First-principles data

Task: estimate the PBE result for Rb3ScBr6 (P21/c, no. 14).
Answer: E_f -1.79 eV per atom

Q: What does r2SCAN give for Sr2NbMoO6 (P4/mmm, no. 123)?
A: The cell volume per atom is 13.0 A^3/atom.

Task: estimate the r2SCAN result for Sr2SmNbO6 (P21/c, no. 14).
Answer: cell volume per atom 14.5 A^3/atom

Task: estimate the DD-r²SCANH with spin-orbit coupling result for NaGaO2 (sodium metagallate) (R-3m, no. 166).
Answer: energy by which the lowest direct gap exceeds the band gap with the DD-r2SCANH functional 0.21 eV

Q: What does r2SCAN give for Na2MgGeS4 (I-4, no. 82)?
A: The magnetic moment is 0.00 μ_B/atom.

Task: estimate the r²SCAN+rVV10 result for ordered NbBr0.5Cl0.5 (P-6, no. 174) (remark: the magnetic order is undecided).
Answer: magnetic moment 0.00 μ_B/atom

Q: What does r²SCAN+rVV10 give for Na6MgSe4 (P63mc, no. 186)?
A: The E_f is -1.30 eV per atom.

Task: estimate the PBE+U result for MgFeO2 (I41/amd, no. 141).
Answer: energy of the lowest non-altermagnetic order relative to the lowest altermagnetic order 2.6 meV per magnetic atom, mean altermagnetic spin-splitting energy ⟨ΔE⟩ 0.089 eV and maximum altermagnetic spin splitting 0.46 eV

Task: estimate the r2SCAN result for Zr2O(PO4)2 (C2/m).
Answer: computed VBM–CBM gap 4.87 eV

Task: estimate the r2SCAN result for Be4GaNTe4 (I-4, no. 82).
Answer: magnetic moment 0.00 μ_B/atom

Q: What does PBE give for Cs5Au2Bi (Cm)?
A: The calculated density is 3.99 g/cm³, the energy above the convex hull of competing phases is 38 meV per atom and the cohesive energy of the solid is 1.82 eV per atom.

Task: estimate the r²SCAN+U result for LiNi4FeF12 (I41md).
Answer: magnetic moment 0.00 μ_B/atom

Q: What does r2SCAN give for Cs2Ag2F13 (C2, no. 5)?
A: The magnetic moment is 0.06 μ_B/atom.

Measurements on RbCl (Fm-3m) find a bulk modulus of 16 GPa (polycrystal, 298 K).
Q: What does r²SCAN+rVV10 give for rock-salt RbCl (Fm-3m)?
A: The bulk modulus B is 19 GPa.

Q: What does r²SCAN+U give for TiWO4 (I41md, no. 109)?
A: The calculated density is 7.39 g/cm³ and the energy above the convex hull of competing phases is 18 meV per atom.

Q: What does vdW-DF2 give for (C4H8O2)(Br2) (C2/m, no. 12)?
A: The E_f is -0.26 eV per atom.

Task: estimate the r2SCAN result for Na2FeS2 (Ibam, no. 72).
Answer: cell volume per atom 20.3 A^3/atom

Task: estimate the r2SCAN result for SbCN3 (R-3c, no. 167).
Answer: cell volume per atom 9.7 A^3/atom

Q: What does r²SCAN+U give for CrO(SO4) (Cm, no. 8)?
A: The largest local moment is 2.19 μB, the μ0M is 0.00 T and the energy by which FM order is favored over the best competing order is -8 meV per magnetic atom.

Task: estimate the r2SCAN result for Li2PbO3 (lithium metaplumbate) (C2/m, no. 12).
Answer: cell volume per atom 10.8 A^3/atom

Task: estimate the r2SCAN result for Na2LiNbF6 (P21/c, no. 14).
Answer: largest local moment 0.99 μB, μ0M 0.19 T and energy by which FM order is favored over the best competing order 0.0 meV per magnetic atom

Task: estimate the PBEsol+DMFT at 600 K, paramagnetic result for Na2CuNiO4 (C2/m) (double counting: following, kelvin: 600).
Answer: Eg (DMFT, paramagnetic) 0.3 eV, maximum persistent local moment μ_loc (one Cartesian component, paramagnetic DMFT) 1.0 μB and max. local √⟨m_z²⟩ (DMFT) 1.34 μB

Measurements on NiO(OH) (phase not stated) find an optical gap of 1.75 eV (approximate, n-type, charged electrode material, optical absorption).
Task: estimate the HSE06 result for NiO(OH) (nickel(III) oxide hydroxide) (Cmc21, no. 36).
Answer: computed VBM–CBM gap 2.13 eV

Task: estimate the HSE06 result for Ba2NF (I41/amd, no. 141).
Answer: computed VBM–CBM gap 1.16 eV